## h-BN (P63/mmc), Mg on B's site next to N on B's site, at the measured lattice, charge 0, C1 symmetry
HSE06 hybrid DFT results
bond length N-N (the shortest at the defect): 1.312 Å

## c-In2O3, N_O–N_O center, charge +2, C2 symmetry
HSE06 at r2SCAN's lattice results
bond length N-N (at the defect): 1.281 Å

## distorted, bare (100) slab of cubic TaN, N atom (bonded to N, and to 2 Ta of the surface) of intact adsorbed N2, coverage 0.65 per nm²
r2SCAN+rVV10 results
remark: the thin slab distorts; the surface is metastable, as it has a lower form
bond length N-N: 1.20 Å
shortest bond length N-Ta (to the surface): 2.01 Å
longest bond length N-Ta (to the surface): 2.29 Å
height above the adsorbate-free surface's top heavy atom: 1.1 Å